- Zr3RuFe2 [P4/mmm]: PET-OMat-S (machine-learned potential) c44 50.22 GPa, ν_VRH 0.313, polycrystalline longitudinal sound velocity 5.526 km s⁻¹, transverse sound velocity vt of the polycrystalline aggregate 2.882 km s⁻¹, elastic Debye temperature θD 377.2 K